| Crystal | Method | Remark | Result |
|---|---|---|---|
| V_O in amorphous In-Zn-O (In:Zn = 1:1 at. ratio) | DD-PBE0 | a learned potential made the glass; not checked against measurements | spread (σ) between samples of the long-range migration energy barrier from the most stable site, charge +2 0.15 eV |
| V_O in amorphous In-Ga-O (In:Ga = 2:1 at. ratio) | r2SCAN | a learned potential made the glass; not checked against measurements | spread (σ) between samples of the long-range migration energy barrier from the most stable site, charge +2 0.22 eV |
| V_O in amorphous In-Ga-O (In:Ga = 1:5 at. ratio) | HSE06 | a learned potential made the glass; not checked against measurements | spread (σ) between samples of the long-range migration energy barrier from the most stable site, charge +2 0.23 eV |
| hydrogen interstitial defect in a-In-Ga-O, In/Ga = 3/1 | DD-PBE0 | a learned potential made the glass; the activation energy is too high, to judge by measurements | spread (σ) between samples of the long-range migration energy barrier from the most stable site, charge +1 0.17 eV |
| V_O defect in amorphous InGaZnO$_4$ generated with a cooling rate of 3 K/ps | HSE06 (relaxed in HSE06) | a learned potential made the glass; not checked against measurements | spread (σ) between samples of the long-range migration energy barrier from the most stable site, charge +2 0.25 eV |
| O-vacancy defect in a-In-Ga-Zn-O of metal composition In:Ga:Zn = 3:2:1 (atomic) | DD-PBE0 | a learned potential made the glass; not checked against measurements | spread (σ) between samples of the long-range migration energy barrier from the most stable site, charge +2 0.16 eV |
| interstitial hydrogen in amorphous indium gallium zinc oxide (In:Ga:Zn = 5:1:3) | DD-PBE0 | a learned potential made the glass; the activation energy is too high, to judge by measurements | spread (σ) between samples of the long-range migration energy barrier from the most stable site, charge +1 0.15 eV |
| oxygen vacancy in amorphous Ga$_2$O$_3$ | DD-PBE0 | a learned potential made the glass; not checked against measurements | spread (σ) between samples of the long-range migration energy barrier from the most stable site, charge +2 0.25 eV |
| an O vacancy in amorphous In-Ga oxide (In:Ga = 1:1) | HSE06 (relaxed in HSE06) | a learned potential made the glass; not checked against measurements | spread (σ) between samples of the long-range migration energy barrier from the most stable site, charge +2 0.29 eV |